Within DFT (r2SCAN), Ti in place of Si at the Σ3 (112)[1-10] symmetric tilt boundary of CaF2-structure CoSi₂ (substituting for Si 3.4 Å from the boundary plane, one solute atom per 1.04 nm²) (remark: not checked against measurements) is found to have a segregation energy relative to a substitutional site in bulk CoSi₂ (negative = favorable segregation) of -0.19 eV.
Within RPBE, Sb substituting for Si at the coincidence interface of Si-terminated CoSi2(111) with bcc Ta(110) (one solute atom per 1.22 nm², matched at 5:8 surface cells, rotated by 24.7°, Ta strained by 0.5% and -1.5%) (remark: not checked against measurements; an idealized interface, with no sites tried inside the Ta) is found to have an E_seg at the most stable segregation site, relative to a substitutional site in bulk CoSi₂ (negative if bound) of -0.01 eV.